First-principles data

r²SCAN predicts that the (100) facet of PdCo₂Ti₂ in No. 127 (t_film = 6.7 Å) has a surface energy of 2.28 J/m².
sX-LDA predicts that the (110) facet of Pb₃S₂Br₂ in No. 12 (t_film = 8.0 Å) (remark: doubtful: it includes the strain energy of another functional's geometry) has a surface energy of 0.30 J/m².
HSE06 predicts that the (101̄0) facet of Ga₃CoZr₂ in No. 194 (t_film = 9.0 Å) (remark: doubtful: it includes the strain energy of another functional's geometry) has a surface energy of 1.63 J/m².
GGA-PBEsol predicts that the (112̄0) facet of VBaF₆ in No. 166 (t_film = 11.1 Å) has a surface energy of 0.17 J/m².
rVV10 predicts that the (10-10) surface of Ti3Al in P63/mmc (19.7 Å film) (remark: doubtful: it includes the strain energy of another functional's geometry) has a surface energy of 2.25 J/m².
r²SCAN gives the (110) facet of Sc₄O in No. 64 (t_film = 5.6 Å) (remark: doubtful: it includes the strain energy of another functional's geometry) a surface energy of 1.54 J/m².
GGA-PBEsol predicts that the (110) facet of Ir₄FeRu₄ in No. 139 (t_film = 11.3 Å) has a surface energy of 3.52 J/m².
r²SCAN predicts that the (101) facet of Au₂IrMg₃ in No. 123 (t_film = 15.0 Å) has a surface energy of 1.48 J/m².